| formula | case | theory | remark | result |
|---|---|---|---|---|
| In-Zn-O in the amorphous phase (In:Zn at. ratio 1:1) | O atom (bonded to 1 In and 3 Zn; 3.88 Å from the defect) at interstitial H (charge -1; as a hydroxyl; nearest metals Zn at 2.6 Å, Zn at 2.6 Å, In at 2.7 Å, In at 2.7 Å and Zn at 3.0 Å) | LAK on r²SCAN geometries | such values missed their lab check; a learned potential made the glass; it may ionize in a larger cell; metals trap two of the electrons, and in HSE06 such forms are almost never as stable as charge +1; includes a lasting rearrangement of the glass | ¹⁷O quadrupolar coupling constant C_Q -1.74 MHz |
| glassy Ga2O3 | O atom (bonded to 3 Ga; 3.78 Å from the defect) at an O vacancy with one H 2.9 Å away (charge -1; as H on metal; the missing O was bonded to 3 Ga; the metals nearest to the vacant site are Ga at 1.3 Å, Ga at 1.6 Å, Ga at 2.6 Å, Ga at 3.5 Å and Ga at 3.5 Å) | LAK on r²SCAN geometries | such values missed their lab check; a learned potential made the glass; metals trap two of the electrons | ¹⁷O quadrupolar coupling constant C_Q 4.62 MHz |
| In-Ga-O in the amorphous phase (In:Ga at. ratio 3:1) | O atom (bonded to 3 In and 1 Ga at 2.06 to 2.22 Å), defect-free, melt-quenched sample 6 | HSE06 on r²SCAN geometries | such values missed their lab check; a learned potential made the glass | ¹⁷O quadrupolar coupling constant C_Q 1.89 MHz |
| In-Ga-O in the amorphous phase (In:Ga at. ratio 1:2) | O atom (bonded to 1 In and 2 Ga; 3.37 Å from the defect) at interstitial H (charge -1; as a hydroxyl; nearest metals Ga at 2.5 Å, In at 2.6 Å, Ga at 2.8 Å, In at 2.9 Å and Ga at 2.9 Å) | HSE06 on r²SCAN geometries | such values missed their lab check; a learned potential made the glass; metals trap two of the electrons, and in HSE06 such forms are almost never as stable as charge +1; includes a lasting rearrangement of the glass | ¹⁷O quadrupolar coupling constant C_Q 5.96 MHz |
| amorphous phase of In-Ga-Zn-O with 1:4:1 cation stoichiometry | O atom (bonded to 1 In and 2 Ga; 3.18 Å from the defect) at an O vacancy (charge +2; the missing O was bonded to 1 In, 1 Ga and 1 Zn; nearest metals Zn at 2.2 Å, In at 2.4 Å, Ga at 2.7 Å, Ga at 3.2 Å and Ga at 3.8 Å) | HSE06 on r²SCAN geometries | such values missed their lab check; a learned potential made the glass | ¹⁷O quadrupolar coupling constant C_Q 4.67 MHz |
| amorphous phase of In-Ga-Zn-O with 1:3:2 cation stoichiometry | O atom (bonded to 2 Ga and 1 Zn; 2.79 Å from the defect) at an O vacancy (charge +2; the missing O was bonded to 2 Ga and 1 Zn; nearest metals Ga at 1.9 Å, Zn at 2.6 Å, Ga at 2.6 Å, Ga at 3.3 Å and Zn at 3.4 Å) | LAK on r²SCAN geometries | such values missed their lab check; a learned potential made the glass | ¹⁷O quadrupolar coupling constant C_Q 4.82 MHz |
| amorphous phase of In-Ga-Zn-O with 2:3:1 cation stoichiometry | O atom (bonded to 1 Ga and 2 Zn at 1.80 to 1.91 Å), defect-free, melt-quenched sample 4 | DFT (r2SCAN) | such values missed their lab check; a learned potential made the glass | ¹⁷O quadrupolar coupling constant C_Q 4.67 MHz; EFG asymmetry parameter η 0.65 |
| Ga-Zn-O in the amorphous phase (Ga:Zn at. ratio 1:1) | O atom (bonded to 1 Ga and 3 Zn; to 4 Zn without the defect; 2.78 Å from the defect) at an O vacancy (charge 0; the missing O was bonded to 2 Ga and 2 Zn; nearest metals Ga at 1.2 Å, Ga at 1.6 Å, Zn at 2.4 Å, Zn at 2.4 Å and Zn at 3.4 Å) | LAK on r²SCAN geometries | such values missed their lab check; a learned potential made the glass | ¹⁷O quadrupolar coupling constant C_Q -4.72 MHz |
| Ga-Zn-O in the amorphous phase (Ga:Zn at. ratio 1:2) | O atom (bonded to 2 Ga and 1 Zn; 3.58 Å from the defect) at interstitial H (charge -1; as a hydroxyl; nearest metals Zn at 2.4 Å, Zn at 2.5 Å, Zn at 2.6 Å, Zn at 2.6 Å and Ga at 3.2 Å) | HSE06 on r²SCAN geometries | such values missed their lab check; a learned potential made the glass; metals trap two of the electrons, and in HSE06 such forms are almost never as stable as charge +1; includes a lasting rearrangement of the glass | ¹⁷O quadrupolar coupling constant C_Q 4.76 MHz |
| In-Zn-O in the amorphous phase (In:Zn at. ratio 5:1) | O atom (bonded to 3 In; to 4 In without the defect; 3.40 Å from the defect) at interstitial H (charge -1; as a hydroxyl; nearest metals In at 2.5 Å, In at 2.5 Å, In at 2.6 Å, In at 2.9 Å and In at 2.9 Å) | DFT (r2SCAN) | such values missed their lab check; a learned potential made the glass; the structure isn't a minimum in HSE06; it may ionize in a larger cell; metals trap two of the electrons, and in HSE06 such forms are almost never as stable as charge +1; includes a lasting rearrangement of the glass | ¹⁷O quadrupolar coupling constant C_Q 4.24 MHz; EFG asymmetry parameter η 0.49 |
| glassy In2O3 | O atom (bonded to 4 In; 3.20 Å from the defect) at an O vacancy (charge +2; the missing O was bonded to 4 In; nearest metals In at 2.4 Å, In at 2.4 Å, In at 2.4 Å, In at 2.5 Å and In at 3.1 Å) | HSE06 on r²SCAN geometries | such values missed their lab check; a learned potential made the glass | ¹⁷O quadrupolar coupling constant C_Q 3.52 MHz |
| In-Ga-O in the amorphous phase (In:Ga at. ratio 1:5) | O atom (bonded to 1 In and 2 Ga; 3.52 Å from the defect) at interstitial H (charge +1; as a hydroxyl; nearest metals Ga at 2.3 Å, Ga at 2.5 Å, In at 2.5 Å, Ga at 2.6 Å and Ga at 3.0 Å) | DFT (r2SCAN) | such values missed their lab check; a learned potential made the glass | ¹⁷O quadrupolar coupling constant C_Q 6.23 MHz; EFG asymmetry parameter η 0.16 |